Simulation summary

tetragonal TaCu₂Zn (space group #99) by DFT-r2SCAN => volume-normalized absorption cross section of a small nanosphere in water (400–700 nm) 19 μm²/μm³, volume-normalized absorption cross section of a small nanosphere in water (700–1350 nm) 4.7 μm²/μm³
Y6BiP3Se2 (space group C2/m) by DFT-r2SCAN => volume-normalized absorption cross section of a small nanosphere in water (400–700 nm) 10 μm²/μm³, volume-normalized absorption cross section of a small nanosphere in water (700–1350 nm) 13 μm²/μm³
hexagonal MgTa₂B₆ (space group #191) by DFT-r2SCAN => volume-normalized absorption cross section of a small nanosphere in water (400–700 nm) 15 μm²/μm³, volume-normalized absorption cross section of a small nanosphere in water (700–1350 nm) 4.7 μm²/μm³
trigonal Y₃GeSe₂ (space group #164) by DFT-r2SCAN => volume-normalized absorption cross section of a small nanosphere in water (400–700 nm) 17 μm²/μm³, volume-normalized absorption cross section of a small nanosphere in water (700–1350 nm) 13 μm²/μm³
Nb4V2Mo3 (space group P-3m1) by DFT-r2SCAN => volume-normalized absorption cross section of a small nanosphere in water (400–700 nm) 11 μm²/μm³, volume-normalized absorption cross section of a small nanosphere in water (700–1350 nm) 4.2 μm²/μm³
hexagonal LaRu (space group #194) by DFT-r2SCAN => volume-normalized absorption cross section of a small nanosphere in water (400–700 nm) 11 μm²/μm³, volume-normalized absorption cross section of a small nanosphere in water (700–1350 nm) 3.8 μm²/μm³
tetragonal Ti₂Ir₃Zn (space group #123) by DFT-r2SCAN => volume-normalized absorption cross section of a small nanosphere in water (400–700 nm) 9.6 μm²/μm³, volume-normalized absorption cross section of a small nanosphere in water (700–1350 nm) 3.9 μm²/μm³
hexagonal ScNiSb (space group #194) by DFT-r2SCAN => volume-normalized absorption cross section of a small nanosphere in water (400–700 nm) 16 μm²/μm³, volume-normalized absorption cross section of a small nanosphere in water (700–1350 nm) 7.0 μm²/μm³
NdNiC2 (space group Amm2) by DFT-r2SCAN => volume-normalized absorption cross section of a small nanosphere in water (400–700 nm) 15 μm²/μm³, volume-normalized absorption cross section of a small nanosphere in water (700–1350 nm) 6.6 μm²/μm³
Ge2IrTe2Se2 (space group C2/m) by r2SCAN+rVV10 => volume-normalized absorption cross section of a small nanosphere in water (400–700 nm) 9.5 μm²/μm³, volume-normalized absorption cross section of a small nanosphere in water (700–1350 nm) 7.0 μm²/μm³
SrCa3Au (space group P21/m) by DFT-r2SCAN => volume-normalized absorption cross section of a small nanosphere in water (400–700 nm) 67 μm²/μm³, volume-normalized absorption cross section of a small nanosphere in water (700–1350 nm) 6.7 μm²/μm³
monoclinic Pd₆AuBi₃ (space group #12) by DFT-r2SCAN => volume-normalized absorption cross section of a small nanosphere in water (400–700 nm) 16 μm²/μm³, volume-normalized absorption cross section of a small nanosphere in water (700–1350 nm) 4.7 μm²/μm³
SrAg3Se3 (space group R-3) by r2SCAN+rVV10 => volume-normalized absorption cross section of a small nanosphere in water (400–700 nm) 1.1 μm²/μm³, volume-normalized absorption cross section of a small nanosphere in water (700–1350 nm) 19 μm²/μm³
tetragonal YRh₄Zn₈ (space group #139) by DFT-r2SCAN => volume-normalized absorption cross section of a small nanosphere in water (400–700 nm) 21 μm²/μm³, volume-normalized absorption cross section of a small nanosphere in water (700–1350 nm) 5.5 μm²/μm³
Ca2PdZn4Ga3 (space group P-4m2) by DFT-r2SCAN => volume-normalized absorption cross section of a small nanosphere in water (400–700 nm) 21 μm²/μm³, volume-normalized absorption cross section of a small nanosphere in water (700–1350 nm) 4.6 μm²/μm³
tetragonal CaPd₂Au (space group #123) by DFT-r2SCAN => volume-normalized absorption cross section of a small nanosphere in water (400–700 nm) 16 μm²/μm³, volume-normalized absorption cross section of a small nanosphere in water (700–1350 nm) 7.2 μm²/μm³